First-principles data

Calculations on the etch step (*O)3Si(CH3) + H2O(g) → (*O)3Si(OH) + CH4(g) (H2O replacing CH3) on α-cristobalite SiO2(101) with 4.9 Si-CH3 per nm² (1.63 nm² cell) with HSE06-D3(BJ)//r2SCAN+rVV10 with a ωB97M-V cluster correction (remark: r2SCAN+rVV10 missed its lab check on barriers) yield an intrinsic activation barrier (referenced to the adsorbed reactants) of 2.45 eV, an E$_{TS}$ (relative to separated reactants) of 2.13 eV, a reverse activation barrier with respect to the adsorbed final state of 3.36 eV and an effective activation energy E$_a$,eff (largest rise from any state to any subsequent state, desorption included) of 2.45 eV.